First-principles data

Crystal & Space group & Method & Result \\
\hline
Na$_{2}$PbHfCl$_{8}$ & #10 & r²SCAN+rVV10 & b-axis electron effective mass 0.65 m_e \\
Na$_{3}$CePu$_{2}$Se$_{6}$ & #12 & r²SCAN+rVV10 & electron m* at 5° relative to the a axis 14 m_e; b-axis electron effective mass 30 m_e \\